{"compound": "reaction Ru(Cp)* → Ru* + (Cp)* on Ru(10-15)", "method": "RPBE//rev-vdW-DF2", "remark": "this method puts whole depositions too far uphill", "reaction energy with each species adsorbed separately [eV]": 0.40}
{"compound": "*CH₃N → *CH₃ + *N over Mo(321)", "method": "r²SCAN+rVV10//rev-vdW-DF2", "remark": "not checked against measurements", "reaction energy with each species adsorbed separately [eV]": -0.83}
{"compound": "a-SiO₂ slab with 4.1 surface OH per nm²", "system": "reaction O-H* + Si2H6 → O-SiH3* + SiH4, slab cell with a surface area of 1.45 nm²", "method": "r²SCAN+rVV10", "remark": "not checked against measurements; one patch of a glass that a learned potential made; the slab has a lower form", "reaction energy from the separated reactants to the separated products [eV]": -1.11}